NbTaAgLiO6 (R3)
functional: SevenNet-0 (machine-learned potential)
formation enthalpy: -2.2 eV per atom

Al2B3N5 (Cm)
functional: MACE-MPA-0 (machine-learned potential)
formation enthalpy: -1.1 eV per atom

AlPdLi2 (F-43m)
functional: PET-MAD-S 1.6 (machine-learned potential)
formation enthalpy: -0.5 eV per atom

RuNi2Co (P3m1)
functional: MACE-MPA-0 (machine-learned potential)
formation enthalpy: 0.1 eV per atom